Zn₄STe₃ (space group #215) / Stillinger-Weber (force field) / V/N 26.1 A^3/atom
NaCdF₃ (space group #221) / MS-B86bl / formation energy from the elements -2.13 eV/atom
Ga₅Al₃N₈ (space group #38) / BLYP (remark: doubtful: it includes the strain energy of another functional's geometry) / formation energy from the elements -0.95 eV/atom
ZnGaAlS4 (space group I-4), +2.4% biaxial strain in the (001) plane / HSE06@PBE / calculated minimum direct energy gap 3.838 eV
Cs₄TiVF₁₀ (space group #12) / N12 / magnetic moment 0.19 μ_B/atom
Mo₁₅Sn₂Se₁₉ (space group #167), -3% equibiaxial strain in (0001) / PET-MAD-S 1.6 (machine-learned potential) / lowest zone-center optical phonon frequency (negative if imaginary) -25.08 1/cm
VSnSe₃Te (space group #8) / r2SCAN+D3(BJ) / formation energy from the elements -0.49 eV/atom
Ir₄CuPt₃ (space group #42) / PET-OMat-S (machine-learned potential) / G_VRH 85.78 GPa / E_Hill 232.9 GPa / Poisson's ratio (Hill) 0.357 / longitudinal acoustic velocity (polycrystalline average) 4.392 km s⁻¹ / polycrystalline shear wave velocity 2.069 km s⁻¹ / Debye characteristic temperature from elastic data 283.1 K
CoPd₄Sn₅ (space group #123) / MACE-MPA-0 (machine-learned potential) / bulk modulus B0 90 GPa
NbV₃CN₃ (space group #156) / GGA-PBEsol / formation energy from the elements -0.99 eV/atom
Li₃AgF₆ (space group #146) / DFT-LDA (remark: doubtful: it includes the strain energy of another functional's geometry) / formation energy from the elements -2.28 eV/atom
Bi₂TeO₆ (space group #64), P = 6 GPa / r²SCAN / threshold energy for strong absorption (10 per micrometer) 3.541 eV / reflectivity R(λ = 589 nm) 17.21 % / n(589 nm) 2.418 / extinction coefficient at 589 nm 0.000 / n(193 nm) 2.517 / extinction coefficient at 193 nm 1.365